First-principles data

Q: What does mBJ give for Ni2SiO4 (Fd-3m)?
A: The mean electron mass is 1.58 electron masses.

Task: estimate the GGA-PBEsol result for the barium magnesium phosphide Ba<sub>2</sub>MgP<sub>2</sub> (Cmc2<sub>1</sub>).
Answer: energy of formation -1.02 eV per atom

Task: estimate the LDA result for tetragonal SiS<sub>2</sub> (I-42d) (at 6 GPa).
Answer: mean electron mass 0.40 electron masses

Q: What does HSE06 give for Au<sub>2</sub>Co<sub>2</sub>TeO<sub>6</sub> (C2/m)?
A: The largest spin moment on one atom is 2.710 μB.

Q: What does r2SCAN+rVV10 give for intermetallic Nb<sub>3</sub>Ru (Cmcm) (+2% biaxial strain in the (001) plane)?
A: The density of states within about 0.2 eV of the Fermi level is 0.564 states/eV per atom.

Task: estimate the SevenNet-l3i5 (machine-learned potential) result for the strontium indium oxide Sr<sub>3</sub>In<sub>4</sub>O<sub>9</sub> (R32).
Answer: shear modulus (Hill average) 38.90 GPa, Young's modulus (Hill average) 104.6 GPa, elastic constant C11 187.1 GPa, elastic constant C12 93.39 GPa, elastic constant C13 58.27 GPa and elastic constant C33 213.9 GPa

Q: What does MACE-MPA-0 (machine-learned potential) give for the magnesium lead tin telluride MgPb<sub>3</sub>SnTe<sub>5</sub> (R-3m) (R3m order with 14% unlike pairs)?
A: The shear modulus (Hill average) is 20.50 GPa, the Young's modulus (Hill average) is 52.32 GPa, the highest zone-centre vibration of the computed cell is 192.5 cm⁻¹, the energy relative to the R3m order with 29% unlike pairs is 1.756 meV/atom, the Poisson's ratio (Hill average) is 0.276 and the longitudinal speed of sound in a polycrystal is 3.073 km/s.

Task: estimate the PBEsol+DMFT result for intermetallic Fe<sub>5</sub>PtNi<sub>2</sub> (I4/mmm).
Answer: largest lasting moment of a d shell in the paramagnet 2.045 μB and largest instantaneous moment of a d shell 2.501 μB